Simulation summary

With PBEsol, we obtain for Cd₂SeTe [I4̄2d] an elastic constant C33 of 57.93 GPa, an elastic constant C44 of 21.20 GPa, a Poisson's ratio (Hill average) of 0.358, a longitudinal speed of sound in a polycrystal of 3.390 km/s, a transverse speed of sound in a polycrystal of 1.596 km/s and an elastic Debye temperature of 170.1 K.